{"compound": "MnCrSe4", "space_group": "C2/m", "method": "r2SCAN+rVV10", "exfoliation energy [meV/Å²]": 24.5, "exfoliation energy [meV/atom]": 89, "exfoliation energy from a better stacking [meV/Å²]": 25.1, "layer states at Fermi level [per eV per atom]": 0.30, "layer work function [eV]": 5.86}
{"compound": "ZnIn2SeS3", "space_group": "P2/m", "method": "r2SCAN+rVV10", "exfoliation energy [meV/Å²]": 17.6, "exfoliation energy [meV/atom]": 33, "layer ionisation energy [eV]": 6.52, "layer electron affinity [eV]": 4.68}
{"compound": "TiNF", "space_group": "Pmmn", "method": "r2SCAN+rVV10", "exfoliation energy [meV/Å²]": 24.5, "exfoliation energy [meV/atom]": 49, "layer ionisation energy [eV]": 6.59, "layer electron affinity [eV]": 5.61, "layer thickness between outermost nuclei [Å]": 4.27}
{"compound": "Ca3Ag2Sn2P4", "space_group": "P-3m1", "method": "r2SCAN+rVV10", "exfoliation energy [meV/Å²]": 26.4, "exfoliation energy [meV/atom]": 36, "exfoliation energy from a better stacking [meV/Å²]": 45.1, "layer work function [eV]": 3.53, "layer thickness between outermost nuclei [Å]": 13.99}
{"compound": "SbSe2", "space_group": "P-3m1", "method": "r2SCAN+rVV10", "exfoliation energy [meV/Å²]": 21.0, "exfoliation energy [meV/atom]": 90, "exfoliation energy from a better stacking [meV/Å²]": 24.0, "layer states at Fermi level [per eV per atom]": 0.80, "layer work function [eV]": 5.40}
{"compound": "C2H8Li2N10O3", "space_group": "P-1", "method": "r2SCAN+rVV10", "exfoliation energy [meV/Å²]": 33.4, "exfoliation energy [meV/atom]": 51, "exfoliation energy without relaxing the layer [meV/Å²]": 42.7, "layer ionisation energy [eV]": 5.47}
{"compound": "gallium(II) selenide", "space_group": "R-3m", "method": "r2SCAN+rVV10", "exfoliation energy [meV/Å²]": 15.5, "exfoliation energy [meV/atom]": 48, "layer ionisation energy [eV]": 6.03, "layer electron affinity [eV]": 3.64}
{"compound": "CaMnC", "space_group": "P4/nmm", "method": "r2SCAN+rVV10", "exfoliation energy [meV/Å²]": 93.4, "exfoliation energy [meV/atom]": 181, "layer states at Fermi level [per eV per atom]": 0.36, "layer work function [eV]": 3.45, "layer net moment [μB per formula unit]": 1.34}
{"compound": "SnSiSe3", "space_group": "P-31m", "method": "r2SCAN+rVV10", "exfoliation energy [meV/Å²]": 19.2, "exfoliation energy [meV/atom]": 73, "exfoliation energy from a better stacking [meV/Å²]": 20.1, "layer states at Fermi level [per eV per atom]": 0.50, "layer work function [eV]": 5.15}
{"compound": "NiPd3Se8", "space_group": "C2/m", "method": "r2SCAN+rVV10", "exfoliation energy [meV/Å²]": 29.7, "exfoliation energy [meV/atom]": 117, "layer ionisation energy [eV]": 5.56, "layer electron affinity [eV]": 4.96}
{"compound": "calcium hydride iodide", "space_group": "P4/nmm", "method": "r2SCAN+rVV10", "exfoliation energy [meV/Å²]": 15.1, "exfoliation energy [meV/atom]": 40, "layer ionisation energy [eV]": 6.81}
{"compound": "PtSn3S8", "space_group": "R-3m", "method": "r2SCAN+rVV10", "exfoliation energy [meV/Å²]": 15.8, "exfoliation energy [meV/atom]": 60, "exfoliation energy from a better stacking [meV/Å²]": 17.7}
{"compound": "BaSrAs", "space_group": "P3m1", "method": "r2SCAN+rVV10", "exfoliation energy [meV/Å²]": 39.5, "exfoliation energy [meV/atom]": 244, "exfoliation energy from a better stacking [meV/Å²]": 40.2, "layer states at Fermi level [per eV per atom]": 1.40, "layer step in vacuum level [eV]": 0.05}
{"compound": "Mn2Cl3F", "space_group": "C2/m", "method": "r2SCAN+U+rVV10", "exfoliation energy [meV/Å²]": 8.8, "exfoliation energy [meV/atom]": 32, "exfoliation energy from a better stacking [meV/Å²]": 10.4, "layer ionisation energy [eV]": 7.28}
{"compound": "ThSe2Cl2", "space_group": "C2/m", "method": "r2SCAN+rVV10", "exfoliation energy [meV/Å²]": 13.7, "exfoliation energy [meV/atom]": 64, "layer ionisation energy [eV]": 6.24}
{"compound": "CuAu2InO6", "space_group": "C2/c", "method": "r2SCAN+rVV10", "exfoliation energy [meV/Å²]": 35.2, "exfoliation energy [meV/atom]": 131, "exfoliation energy without relaxing the layer [meV/Å²]": 44.6}
{"compound": "CaAu2F12", "space_group": "C2", "method": "r2SCAN+rVV10", "exfoliation energy [meV/Å²]": 13.0, "exfoliation energy [meV/atom]": 19, "layer ionisation energy [eV]": 10.64, "layer electron affinity [eV]": 7.90}
{"compound": "Cu2SbTe2", "space_group": "P63/mmc", "method": "r2SCAN+rVV10", "exfoliation energy [meV/Å²]": 32.5, "exfoliation energy [meV/atom]": 95, "layer states at Fermi level [per eV per atom]": 0.82, "layer work function [eV]": 5.03, "layer thickness between outermost nuclei [Å]": 5.01}
{"compound": "PaH2Cl2", "space_group": "R-3m", "method": "r2SCAN+rVV10", "exfoliation energy [meV/Å²]": 14.8, "exfoliation energy [meV/atom]": 35, "exfoliation energy from a better stacking [meV/Å²]": 15.1, "layer states at Fermi level [per eV per atom]": 0.10, "layer band overlap [eV]": 0.19}
{"compound": "FeVSe2", "space_group": "P-4m2", "method": "r2SCAN+rVV10", "exfoliation energy [meV/Å²]": 20.6, "exfoliation energy [meV/atom]": 72, "layer states at Fermi level [per eV per atom]": 0.40, "layer work function [eV]": 4.98}
{"compound": "TaNi2Se3", "space_group": "P21/m", "method": "r2SCAN+rVV10", "exfoliation energy [meV/Å²]": 22.8, "exfoliation energy [meV/atom]": 69, "layer states at Fermi level [per eV per atom]": 0.36, "layer work function [eV]": 5.06, "layer thickness between outermost nuclei [Å]": 3.58}
{"compound": "BiTe2", "space_group": "C2/m", "method": "r2SCAN+rVV10", "exfoliation energy [meV/Å²]": 21.0, "exfoliation energy [meV/atom]": 142, "exfoliation energy without relaxing the layer [meV/Å²]": 31.2}
{"compound": "In2Te2S", "space_group": "C2/m", "method": "r2SCAN+rVV10", "exfoliation energy [meV/Å²]": 15.6, "exfoliation energy [meV/atom]": 80, "layer ionisation energy [eV]": 5.91, "layer electron affinity [eV]": 4.26}
{"compound": "AgNb2Se4", "space_group": "P3m1", "method": "r2SCAN+rVV10", "exfoliation energy [meV/Å²]": 25.7, "exfoliation energy [meV/atom]": 39, "exfoliation energy from a better stacking [meV/Å²]": 27.9, "layer states at Fermi level [per eV per atom]": 0.44, "layer step in vacuum level [eV]": 0.01}